Calculated properties

Compound  System  Functional  Remark  Nuclear quadrupole coupling constant C_Q of ¹⁷O [MHz]
reduced-density amorphous InGaZnO4 (ρ = 5.53 g cm⁻³)  O atom (bonded to 2 In, 1 Ga and 1 Zn; to 1 In, 1 Ga and 1 Zn without the defect; 2.62 Å from the defect) at interstitial H (charge -1; as a hydroxyl; nearest metals In at 2.5 Å, Ga at 2.5 Å, Ga at 2.6 Å, Zn at 2.6 Å and In at 3.1 Å)  LAK on r2SCAN geometries  such values missed their lab check; a learned potential made the glass; metals trap two of the electrons, and in HSE06 such forms are almost never as stable as charge +1; includes a lasting rearrangement of the glass; the sign means little, as η is near 1  -2.53